First-principles data

When C15H19ClN2OS (space group No. 2) is calculated with r2SCAN+rVV10 shifted to the HSE06 gap, the refractive index at 589 nm (at 22° from a) is 1.71, the refractive index at 589 nm (at 18° from b) is 1.78 and the refractive index at 589 nm (at 44° from c) is 1.89.

When Li5NBr2 (space group No. 71) is calculated with r2SCAN, the mean Bader basin volume (Li) is 3.8 Å³, the mean Bader basin volume (N) is 34.1 Å³ and the mean Bader basin volume (Br) is 42.1 Å³.

When CaAu6Zn (space group No. 123) is calculated with r2SCAN, the resistivity times mean free path along worst axis is 18.3 ×10⁻¹⁶ Ω m².

We ran r2SCAN on chromium germanium carbide MAX phase (space group No. 194) and found that its electrons per atom (filled shells, C 2p) is 3.3 and its band centre from the Fermi level (filled shells, C 2p) is -4.61 eV.

When V3Co7 (space group No. 12) is calculated with r2SCAN, the states at the Fermi level per eV per atom of its element (V 3d) is 0.52 and the states at the Fermi level per eV per atom of its element (Co 3d) is 0.69.

When Mg2Ni2Zn (space group No. 71) is calculated with r2SCAN, the energy of formation is -0.16 eV per atom.

When zirconium ditelluride (space group No. 166) is calculated with r2SCAN+rVV10, the states at Fermi level with spin-orbit coupling is 0.23 per eV per atom.

When Sr2Pt4AgSn3 (space group No. 115) is calculated with r2SCAN, the plasma frequency is 4.69 eV, the rms Fermi velocity is 6.66 ×10⁵ m/s, the resistivity times mean free path is 15.2 ×10⁻¹⁶ Ω m², the lowest plasma frequency is 3.71 eV, the highest plasma frequency is 5.11 eV and the resistivity times mean free path along best axis is 12.6 ×10⁻¹⁶ Ω m².

When HfZrCSe (space group No. 186) is calculated with r2SCAN, the absorption of a small sphere in water (400 to 700 nm) is 21 μm²/μm³ and the absorption of a small sphere in water (700 to 1350 nm) is 5.5 μm²/μm³.

We ran r2SCAN with spin–orbit coupling on Li3CuAt4 (space group No. 121) and found that its valence spin splitting is 0.00 meV and its conduction spin splitting is 0.00 meV.

When Ta8O13(SO4)8 (space group No. 148) is calculated with r2SCAN, the distance to the next valence band of its spin is 2.62 eV and the distance to the valence top of the other spin is 1.35 eV.

We ran r2SCAN on LaNiGa (space group No. 12) and found that its resistivity times mean free path along worst axis is 27.3 ×10⁻¹⁶ Ω m².